Q: What does DFT (LDA) give for a Ga2S3 monolayer (α-In2Se3 prototype) (at -4% biaxial strain, in a form that is polar, but stacked as AbBaC, on the polar form's lattice) (remark: not checked against measurements)?
A: The energy relative to the polar phase is 17.17 meV per 5-atom cell.

Task: estimate the DFT-PBEsol result for an In2S3 monolayer (α-In2Se3 prototype) (at -4% biaxial strain, in a form with sixfold metals and the middle anion moved along a lattice vector, on the polar form's lattice) (remark: not checked against measurements).
Answer: energy relative to the polar phase -141.30 meV per 5-atom cell